* InGaZnO₄ (amorphous), O atom (neighbours Ga at 1.90 Å (which has 5 O), Zn at 2.03 Å (5 O), In at 2.08 Å (4 O); 2.6 Å from the defect) at an O vacancy holding one H (charge +1; as H on metal; the missing O was bonded to 2 In, 1 Ga and 1 Zn; nearest metals In at 2.0 Å, Zn at 2.1 Å, Ga at 2.2 Å, In at 2.8 Å and Zn at 3.2 Å): LAK on r²SCAN geometries (remark: such values missed their lab check; a learned potential made the glass) ¹⁷O C_Q 4.34 MHz, electric-field-gradient (EFG) asymmetry η 0.58